Computed values

1. USiS (space group P4/nmm), neutral S-site vacancy, 24-atom cell, from the pure elements: PBEsol+D4 (remark: doubtful: it includes the strain energy of another functional's geometry) defect formation energy 5.04 eV
2. Cs2PdH4 (space group P42/mnm), neutral Pd vacancy, 28-atom cell, from the pure elements: MACE-MPA-0 (machine-learned potential) (remark: doubtful) defect formation energy 2.07 eV
3. ordered Sn0.2Ge0.8Se0.6Te0.4 (space group P1), neutral Ge on the Te site (3-fold site), 30-atom cell, from the pure elements: DFT-PBEsol defect formation energy 1.32 eV
4. Nb5W4Al (space group P4/mmm), neutral W vacancy (14-fold site), 40-atom cell, from the pure elements: DFT-HSE06 (remark: doubtful: it includes the strain energy of another functional's geometry) defect formation energy 3.12 eV
5. ordered PbSe0.75Te0.25 (space group C2/m), neutral Te on the Pb site (site 1 of 5), 32-atom cell, from the pure elements: MACE-MPA-0 (machine-learned potential) defect formation energy 1.73 eV
6. InGaAl4As6 (indium gallium aluminum arsenide) (space group P3m1), neutral Al-site vacancy (site 4 of 4), 48-atom cell, from the pure elements: DFT (LDA) (remark: doubtful) defect formation energy 3.59 eV
7. Ge11Si (space group R3), neutral Si interstitial, 48-atom cell, Si-rich: DFT-PBEsol defect formation energy 2.99 eV
8. TaNbWSi6 (tantalum niobium tungsten silicide) (space group Fmm2), neutral Si-site vacancy (next to 3 Nb, 5 Si, 1 Ta and 1 W), 27-atom cell, from the pure elements: DFT-HSE06 (remark: doubtful: it includes the strain energy of another functional's geometry) defect formation energy 3.45 eV
9. Hf6C5 (hafnium carbide) (space group R-3m), neutral Hf-site vacancy (site 3 of 3), 33-atom cell, C-rich: AM05 (remark: doubtful: it includes the strain energy of another functional's geometry) defect formation energy 4.36 eV
10. AgCu9 (space group Cmmm), neutral Ag vacancy, 50-atom cell, Cu-rich: r²SCAN+SOC (remark: doubtful: it includes the strain energy of another functional's geometry) defect formation energy 1.38 eV
11. Al6As5Sb (space group C222), neutral Al-site vacancy (next to 3 As and 1 Sb), 24-atom cell, from the pure elements: DFT-PBEsol defect formation energy 3.25 eV
12. Sr-Zn compound Sr4Zn (space group I4/mmm), neutral Zn self-interstitial, 25-atom cell, Zn-rich: DFT-HSE06 (remark: doubtful: it includes the strain energy of another functional's geometry) defect formation energy 0.25 eV
13. Ca-Y-Ir-Ga compound CaYIr2Ga (space group C2), neutral Ga-site vacancy, 35-atom cell, from the pure elements: PET-OMat-S (machine-learned potential) defect formation energy 2.78 eV
14. InAl5As6 (indium aluminum arsenide) (space group P1), neutral Al-site vacancy (site 3 of 3), 36-atom cell, from the pure elements: SevenNet-0 (machine-learned potential) defect formation energy 2.31 eV
15. Nb2CP (space group P63/mmc), neutral P vacancy, 32-atom cell, from the pure elements: DFT-PBEsol defect formation energy 2.65 eV
16. Sc-Ir-Pt-Zn compound Sc4IrPt2Zn (space group R-3m), neutral Sc-site vacancy (8-fold site), 32-atom cell, from the pure elements: SevenNet-0 (machine-learned potential) defect formation energy 1.60 eV
17. Ta-W-Mo compound Ta4W3Mo4 (space group C2/m), neutral W-site vacancy (next to 3 Mo, 3 Ta and 2 W), 44-atom cell, from the pure elements: rev-vdW-DF2 (remark: doubtful: it includes the strain energy of another functional's geometry) defect formation energy 4.10 eV
18. Fe-Co compound Fe7Co (space group R-3m), neutral Fe-site vacancy (site 3 of 4), 32-atom cell, Co-rich: PET-OMat-S (machine-learned potential) defect formation energy 1.93 eV
19. In2Ga3Al2Sb7 (space group Imm2), neutral In-on-Al antisite (site 2 of 2), 28-atom cell, from the pure elements: rev-vdW-DF2 (remark: doubtful: it includes the strain energy of another functional's geometry) defect formation energy 0.29 eV
20. ordered Cd0.8Zn0.2S0.8Te0.2 (space group Cm), neutral S-site vacancy (site 4 of 4), 30-atom cell, from the pure elements: DFT-PBEsol defect formation energy 3.06 eV
21. Zr2TiPdNi3As4 (space group P1), neutral H interstitial, 33-atom cell, from the pure elements: DFT-PBEsol defect formation energy 0.37 eV
22. Zr-Ir-Pt compound ZrIr2Pt (space group P4/mmm), neutral Ir-site vacancy, 32-atom cell, from the pure elements: DFT-r2SCAN defect formation energy 2.27 eV
23. La3Pt2Si4 (space group C2/m), neutral La-on-Pt antisite, 27-atom cell, from the pure elements: DFT-r2SCAN defect formation energy 3.96 eV
24. Sc3As2Te (space group P6_3/mmc), neutral Te on the Sc site (next to 3 As and 3 Te), 48-atom cell, from the pure elements: DFT (LDA) (remark: doubtful: it includes the strain energy of another functional's geometry) defect formation energy 4.56 eV
25. In2Ga4PAs5 (space group P3m1), neutral Ga-site vacancy (site 4 of 4), 36-atom cell, from the pure elements: SCAN+rVV10 (remark: doubtful: it includes the strain energy of another functional's geometry) defect formation energy 2.32 eV
26. ZrSn3SSe7 (space group P1), neutral S-on-Se antisite (site 1 of 7), 24-atom cell, from the pure elements: rVV10 defect formation energy -0.46 eV
27. Hf-Pt compound HfPt7 (space group C2/m), neutral Hf-site vacancy, 32-atom cell, Pt-rich: PET-OMat-S (machine-learned potential) defect formation energy 0.54 eV
28. BaMg2PtSi (space group I4mm), neutral Si interstitial, 25-atom cell, from the pure elements: DFT-r2SCAN defect formation energy 0.89 eV
29. BeH2 (beryllium hydride) (space group I-42d), neutral O interstitial, 48-atom cell, from the pure elements: DFT-PBEsol defect formation energy -3.95 eV
30. Mo8P5 (molybdenum phosphide) (space group Pm), neutral P-site vacancy (site 3 of 5), 26-atom cell, Mo-rich: DFT-HSE06 (remark: doubtful: it includes the strain energy of another functional's geometry) defect formation energy 2.08 eV
31. TiS3, neutral S-on-Ti antisite in a sheet, 32-atom cell, Ti-rich: DFT-PBEsol defect formation energy 7.83 eV
32. Cd4ZnS4Se (space group Cm), neutral Se-on-Cd antisite (site 3 of 4), 30-atom cell, from the pure elements: MACE-MPA-0+D3(BJ) (machine-learned potential) defect formation energy 2.67 eV